the reaction Ir(CH2CHCHCH2)(Cp)* → Ir(Cp)* + CH2CHCHCH2* on Ir(211) precovered with 7.7 NH per nm², 1.82 nm² cell / rev-vdW-DF2 (remark: this method missed its lab check on clean surfaces' barriers; the barrier may be too high, as the path starts above the reactants' lowest state) / activation energy (E_a) relative to the adsorbed reactant state 0.30 eV / ΔΔE_TS (covered − clean, each vs. gas phase) 2.65 eV
reaction MoCp(CO)2(NO)* → Mo(cyclo[CCHCHCHCH])(CO)2(NO)* + H* on Mo(321) precovered with 1.8 (Cp) per nm², 1.67 nm² surface supercell / RPBE//rev-vdW-DF2 (remark: an adsorbed state may be short-lived) / activation energy (E_a) relative to the adsorbed reactant state 1.13 eV
RhCl(CO)(a) → RhCl(a) + CO(a) on the rhodium (100) surface / optB88-vdW//rev-vdW-DF2 (remark: the same calculation in rev-vdW-DF2 missed its lab check) / activation energy (E_a) relative to the adsorbed reactant state 0.39 eV
reaction Ru(Me-amd)2(CO)2* → Ru(CH3NC(CH3)NCH2)(Me-amd)(CO)2* + H* on Ru(0001) precovered with 5.7 NH per nm², 1.59 nm² cell, Me-amd: N,N'-dimethylacetamidinate / optB88-vdW//rev-vdW-DF2 (remark: the same calculation in rev-vdW-DF2 missed its lab check on clean surfaces' barriers) / activation energy (E_a) relative to the adsorbed reactant state 0.54 eV / E_a,app (from the gas-phase reactant) -2.75 eV